crystal & case & method & remark & result \\
\hline
bare Ti(0001) & C atom (in C2H6N; bonded to 3 H and N) of reacted SiMe2(NMe2)2 (split into C4H10NSi (on Ti), 2 × H (on Ti) and C2H6N (on Ti)), coverage 0.84 per nm² & r2SCAN on r2SCAN+rVV10 geometries & other products may be lower & net Bader charge of the carbon atom in the ground state 0.38 e; Q$_{Bader}$ of C (final state, incl. core-hole charge) -0.80 e; increase in the adsorbate's Bader electron population with the core hole (an overestimate of the charge transfer) 0.55 \\
clean W(110) & C atom (bonded to O and W, and to 3 W of the surface; C-O 1.38 Å, C-W 2.59 Å, C-surface W 2.02 to 2.29 Å; one of 2 alike) of intact adsorbed W(CO)6, surface concentration Γ = 0.88 nm⁻² & r2SCAN on r2SCAN+rVV10 geometries & partly dissociated, with a bond stretched by over 18%; at best metastable, as a reacted form is lower & net Bader charge of the carbon atom in the ground state -0.33 e; Q$_{Bader}$ of C (final state, incl. core-hole charge) -0.79 e; increase in the adsorbate's Bader electron population with the core hole (an overestimate of the charge transfer) 1.05 \\
bare Ru(0001) & C atom (bonded to H and 2 C, and to 3 Ru of the surface) of intact adsorbed HfCp2Me2, coverage 0.99 per nm² & r2SCAN on r2SCAN+rVV10 geometries & partly dissociated, with a bond stretched by over 18% & net Bader charge of the carbon atom in the ground state -0.20 e; Q$_{Bader}$ of C (final state, incl. core-hole charge) -1.15 e; increase in the adsorbate's Bader electron population with the core hole (an overestimate of the charge transfer) 0.86 \\
hydroxylated (-111) surface of monoclinic ZrO$_{2}$ with 4.5 bridging OH groups per nm² & C atom (bonded to 4 C) of intact adsorbed dicobalt hexacarbonyl tert-butylacetylene, surface concentration Γ = 0.75 nm⁻² & r2SCAN on r2SCAN+rVV10 geometries & at best metastable, as a reacted form is lower; less sure, as electrons probably drifted into a level that the hole pulls down & Q$_{Bader}$ of C (final state, incl. core-hole charge) -0.98 e; increase in the adsorbate's Bader electron population with the core hole (an overestimate of the charge transfer) 0.07 \\
hydroxylated anatase TiO$_{2}$(001) slab with 4.7 terminally bound OH per nm² of surface & C atom (bonded to 2 H and 2 C; one of 2 alike) of intact adsorbed BuOH, surface concentration Γ = 0.78 nm⁻² & r2SCAN on r2SCAN+rVV10 geometries & the real surface's full reconstruction is left out & net Bader charge of the carbon atom in the ground state 0.07 e; Q$_{Bader}$ of C (final state, incl. core-hole charge) -1.04 e; increase in the adsorbate's Bader electron population with the core hole (an overestimate of the charge transfer) 0.07 \\
bare non-crystalline Al$_{2}$O$_{3}$ & C atom (in C2H3O2; bonded to 3 H and C) of reacted acetic acid (split into C2H3O2 (on Al) and H (on O)), surface concentration Γ = 0.90 nm⁻² & r2SCAN on r2SCAN+rVV10 geometries & one small patch, and a learned potential made the glass; other products may be lower & net Bader charge of the carbon atom in the ground state 0.06 e; Q$_{Bader}$ of C (final state, incl. core-hole charge) -1.12 e; increase in the adsorbate's Bader electron population with the core hole (an overestimate of the charge transfer) 0.08 \\
clean GaAs(110) & C atom (bonded to 3 H and N; one of 2 alike) of intact adsorbed HNMe2, surface concentration Γ = 0.74 nm⁻² & r2SCAN on r2SCAN+rVV10 geometries & - & net Bader charge of the carbon atom in the ground state 0.32 e; Q$_{Bader}$ of C (final state, incl. core-hole charge) -0.78 e; increase in the adsorbate's Bader electron population with the core hole (an overestimate of the charge transfer) 0.18 \\
bare Pt(111) & C atom (in CH3In; bonded to 3 H and In) of reacted InMe3 (split into CH3In (on Pt) and 2 × CH3 (on Pt)), coverage 0.94 per nm² & r2SCAN on r2SCAN+rVV10 geometries & other products may be lower & net Bader charge of the carbon atom in the ground state -0.36 e \\